vapor-phase oxidative addition (OA) step RhCl(CO) + HI → RhHClI(CO); PBE0-D3(BJ)//ωB97X-D3(BJ) (remark: the same calculation in ωB97M-V missed its lab check on transition metals' reaction enthalpies); heat of reaction ΔH at 298 K: -138.2 kJ mol⁻¹
CF3CHCHC(CF3)O adsorbed on the Al-terminated θ-CuAl2(001) surface; rev-vdW-DF2 (remark: this method missed its lab check); adsorption energy (negative values indicate binding): -3.29 eV; E_f (vs. H2O(g), CH4(g), HF(g), H2(g)): 6.32 eV
bare anatase TiO2(101), reaction MoO2Cl2 → MoO2Cl* + Cl* (dissociative adsorption), 1.16 nm² cell; transition-state theory on r2SCAN+rVV10 (remark: this method missed its lab check on barriers; a lower path may exist); base-10 logarithm of the rate constant (s⁻¹) at 100 °C, with the adsorbed state as the initial state: 10.0; base-10 logarithm of the rate constant (s⁻¹) at 200 °C, with the adsorbed state as the initial state: 10.5; base-10 logarithm of the rate constant (s⁻¹) at 300 °C, with the adsorbed state as the initial state: 10.8; base-10 logarithm of the rate constant (s⁻¹) at 400 °C, with the adsorbed state as the initial state: 11.0
interstitial F at the Σ9 (221)[1-10] symmetric tilt grain boundary in CsCl-type NiAl, 1.35 solute atoms per nm²; LAK + Landauer transport (remark: the same calculation in r2SCAN missed its lab check on pure metals' clean boundaries; a lower structure may exist; may not be converged); increase in resistance-area product over the clean boundary: 0.12 fΩ m²; areal resistance: 1.30 fΩ m²; R̄: 57.9 %; G/A (Landauer): 0.4453 ×10¹⁵ S/m²
SiHMe3 adsorbed on amorphous Si3N4 with 4.3 NH2 and 4.3 NH per nm², coverage 0.86 per nm², intact; RPBE-D3//r2SCAN+rVV10 (remark: not checked against measurements; one small patch, and a learned potential made the glass; the surface is metastable, as it has a lower form; at best metastable, as a reacted form is lower in r2SCAN+rVV10); E_ads (negative for stable adsorption): -0.49 eV
CoSi2 (Fm-3m), substrate-free layer, 3.01 nm thick, parallel to the (110) plane, 16 atomic layers; DFT-r2SCAN (remark: this method missed its lab check on elements' work functions); work function Φ: 4.93 eV
organosilicate glass (SiCOH) with CH3/Si = 1/3 (Si30C10O55H30 model), reaction Si-CH3 + HCl → Si-Cl + CH4 of one molecule with one Si-CH3 bond, at one 1.84 Å bond picked for a low transition state, with the attacked Si bonded to 3 O and 1 C, and the leaving C to 3 H and 1 Si at angles of 110°, 111° and 112° to the bond; rev-vdW-DF2 on r2SCAN+rVV10 geometries (remark: not checked against measurements; the glass is a bond-switching model); pre-reactive complex energy relative to the separated reactants (free molecule and empty glass): -0.38 eV
Si(100)-(2×1):H with one H per dimer atom, reaction [C4H9O3P]H* + Hf(NMe2)4 → [C4H9O3P]Hf(NMe2)3* + HNMe2 (Hf(NMe2)4 = tetrakis(dimethylamido)hafnium) at a full inhibitor layer of butylphosphonic acid (bound by BuPO3H2 + H* → PC4H10O3* + H2; 5.1 per nm²), less one molecule per cell,, 1.18 nm² cell; optB88-vdW//r2SCAN+rVV10 (remark: not checked against measurements); transition-state energy relative to the separated reactants: 0.38 eV; barrier height measured from the adsorbed state: 1.35 eV; reaction energy with the products still adsorbed, referenced to the separated reactants: -0.32 eV; reaction energy including product desorption, relative to the separated reactants: -0.76 eV
bare Mo(110) surface, ordered monolayer of the phosphonic acid C10H6F17O3P (R-PO(OH)2 → RPO3* + H2, R = 1H,1H,2H,2H-perfluorodecyl), 2.38 molecules per nm², 1 per cell; rev-vdW-DF2 (remark: this kind of calculation missed its lab check; such tilts were far too large); off-normal tilt of the molecular chains: 54 °
bare Ru(0001), reaction HfCp(NMe2)3 → C11H22HfN3* + H* (by C-H scission; HfCp(NMe2)3 = (cyclopentadienyl)tris(dimethylamido)hafnium) at a full inhibitor layer of ethanol (bound by EtOH → C2H5O* + ½ H2; 5.7 per nm²), less one molecule per cell,, 1.57 nm² cell; r2SCAN+rVV10 (remark: an unconfirmed saddle; the inhibitors move aside, over an unknown barrier); C–H distance between the reacting atoms in the transition state: 1.68 angstrom; H–Ru distance between the reacting atoms in the transition state: 1.71 angstrom; C–Ru distance between the reacting atoms in the transition state: 2.37 angstrom
dissociative electron capture by gaseous InCl(NH3) to form atomic chlorine and In(NH3)⁻ (a loose cluster of fragments); CCSD(T)//ωB97X-D3(BJ) (remark: not checked against measurements); 0 K thermochemical threshold energy: 4.34 eV
C40 Si2V (P6222); r2SCAN + Boltzmann transport with electron-phonon scattering (remark: this method missed its lab check); phonon-limited electrical resistivity along a at 295 K: 69.7 μΩ-cm; phonon-limited electrical resistivity along c at 295 K: 33.3 μΩ-cm; phonon-limited resistivity 3/Tr(σ) at 295 K: 51.1 μΩ-cm; phonon-limited electron mean free path at 295 K, calculated as ρλ divided by the phonon-limited resistivity: 3.38 nm
R3m-structured InGaZnO4 with 7.7×10²⁰ W atoms per cubic centimeter in place of 6.25% of its In atoms, crystal with Ga and Zn in separate layers, periodic array of neutral dopants, at the undoped r2SCAN lattice, a competing form, site symmetry 3m; DFT-r2SCAN (remark: not checked against measurements); ΔE relative to the most stable form with 3m site symmetry: 0.79 eV; ⟨dNN⟩ around W: 2.025 angstrom; smallest first-neighbour distance around tungsten: 2.012 angstrom; longest W nearest-neighbor bond length: 2.037 angstrom; magnitude of the W off-centring from the lattice site: 0.05 angstrom
gas-phase ion-pair formation e⁻ + MgMe(OH) → MgMe⁺ + OH⁻ + e⁻; r2SCAN-D4//ωB97X-D3(BJ) (remark: not checked against measurements); 0 K thermochemical threshold energy: 9.66 eV
thermal atomic layer deposition of NiSi from NiCl2 followed by Si2H6 on the mixed Ni/Si-terminated NiSi(111) surface, doses: 10 Pa for 2 s then 100 Pa for 10 s, with 5 s purges; a mean-field microkinetic model on optB88-vdW//rev-vdW-DF2 (worse than guessing on published processes) (remark: this model missed its lab check; growth from the precursor alone may be false; some by-products' volatility is assumed; self-limited growth, off the film's composition; the amount may depend on the film's assumed reach); net GPC (Ni, 200 °C): 18 atoms/nm²; net GPC (Si, 200 °C): 34 atoms/nm²
Y-substituted wurtzite AlN (16.7% cation-site substitution), (0001) film at +1% biaxial strain, one quasi-random Al40Y8N48 cell; r2SCAN+rVV10 (remark: this method missed its lab check); kt^2: 12.1 %
Br-doped SnO2 (P42/mnm, 3.12% of O sites substituted, 1.7×10²¹ cm⁻³), periodic array of neutral dopants, at the undoped r2SCAN lattice, site symmetry m, no spin-orbit coupling; TASK on r2SCAN geometries (remark: not checked against measurements; another form is close in energy, and other methods may prefer it); change in energy with doping of the lowest level arising from valence band edge splitting: -0.539 eV; share of the valence-band-edge spectral weight in the lowest split level: 7 %; doping-induced shift of the second-lowest sublevel of the split valence band edge: -0.015 eV; spectral weight w of the second-lowest-lying state split from the VB edge: 81 %
TiN(001)–amorphous HfO2–TiN(001) junction with O added at an areal density of 5.2 nm⁻², Hf atom (bonded to 6 O at 1.98 to 2.21 Å; 2.1 Å from the defect's centre; 5.4 Å into the amorphous HfO2 from the electrode's outer plane) at an O vacancy (4.2 Å into the amorphous HfO2 from the electrode's outer plane) in a stack; r2SCAN ΔSCF (remark: atoms' shifts narrowly missed their lab check; one small model of the interface; the stack has a lower, rebuilt form; includes a wider rearrangement of the stack; the frozen core made Hf's shifts 21% too large in test molecules); defect-induced shift in the Hf 4f binding energy of the same atom: 0.32 eV
Si (Fd-3m) with Sb on 3.12% of the Si sites (1.5×10²¹ cm⁻³), periodic array of neutral dopants, at the undoped r2SCAN lattice; DFT-r2SCAN (remark: not checked against measurements); spin–orbit coupling (SOC) contribution to the Fermi level position above the conduction band bottom for rigid-band filling of the pure host to the same electron density: 0.000 eV
Ir(acac)(CO)2 adsorbed on Al/Ir-terminated IrAl(110), acac: acetylacetonate; optB88-vdW//rev-vdW-DF2 (remark: the same calculation in rev-vdW-DF2 missed its lab check); adsorption energy (negative values indicate binding): -2.68 eV; ΔEf [Ir(s), CH4(g), H2O(g), H2(g) reference]: 6.64 eV
reaction Ta(OH)2(g) + e⁻ → Ta(OH)(g) + OH⁺(g) + 2e⁻; ωB97M-V//ωB97X-D3(BJ) (remark: not checked against measurements; a ground state's spin is unsure); 0 K thermochemical threshold energy: 18.84 eV
the aqueous oxidation of the Ge-H bond of GeH(GeH3)(OH)-H (a cluster model of germanium) by HO2⁻, 3 further explicit waters, etchant at 1 mol/L, multistep oxidation; ωB97M-V/C-PCM//B3LYP-D4 (remark: this method missed its lab check; probably too high, as this functional overestimates saddles with a long O-O bond); ΔG(TS2) vs. separated reactants (H–O forming, Ge–H and O–O breaking, 25 °C): 109.1 kJ mol⁻¹
Ta(CH3O)N(a) → Ta(CH3O)(a) + N(a) step on an ε-TaN(10-11) slab terminated by N; rev-vdW-DF2 (remark: the saddle has no imaginary mode on a rigid slab); transition-state Ta–N bond length for the bond being broken: 3.39 angstrom; net Bader charge on the adsorbate in the activated complex: -0.48 e; ZPE(TS) − ZPE(reactant state): -0.02 eV
fragmentation of surface-bound RuH2(PF3)2 into surface-bound RuH2(PF3) and PF3 on aluminum-terminated RuAl(100) with 7.4 predeposited aluminum atoms per square nanometer, 1.07 nm² cell; RPBE//rev-vdW-DF2; transition-state energy relative to the adsorbed reactant: 0.97 eV; activation barrier for the back reaction starting from separately adsorbed products: 0.82 eV; transition-state destabilisation relative to the clean surface, both energies referenced to the gas (positive = less stable): 0.04 eV